First-principles data

Q: What does evGW0 from r2SCAN give for SO$_3$ (#14)?
A: The E$_g$^dir (evGW₀) is 10.05 eV.

Q: What does r2SCAN give for Ga$_3$Ni$_8$Co (#12)?
A: The elastic shear modulus is 87 GPa and the Young's modulus (Y) is 227 GPa.

Task: estimate the r2SCAN result for Pt$_2$Ni (#164).
Answer: bulk modulus B$_0$ 232 GPa

Q: What does r2SCAN give for ScHfN2 (P63/mmc)?
A: The formation energy from the elements is -2.04 eV per atom.

Task: estimate the PBEsol result for In$_3$Tl$_3$Au$_2$Ni (#189).
Answer: V/N 21.6 Å³ per atom

Task: estimate the HSE06 result for Mg$_6$Ca$_{15}$Sb$_4$As$_2$S$_{12}$ (#143).
Answer: calculated E$_{gap}$ 1.55 eV

Q: What does r2SCAN give for TaTiC$_2$ (#166)?
A: The V/N is 10.7 Å³ per atom.

Q: What does r2SCAN give for Zn$_2$Zr$_3$Si$_3$ (#51)?
A: The V/N is 16.9 Å³ per atom.

Q: What does HSE06 give for Nb$_3$KO$_8$ (#65)?
A: The calculated minimum direct energy gap is 3.14 eV.

Q: What does r2SCAN give for a (20$\bar{2}$3) slab of Cu$_4$LaBa (#191)?
A: The work function Φ is 2.78 eV.

Task: estimate the r2SCAN result for AlGa$_{26}$NbTi$_8$SrO$_5$ (#107).
Answer: formation energy from the elements -0.87 eV per atom

Task: estimate the r2SCAN+U result for monoclinic Mo$_3$Eu$_2$O$_{12}$.
Answer: elastic shear modulus 22 GPa and Young's modulus (Y) 60 GPa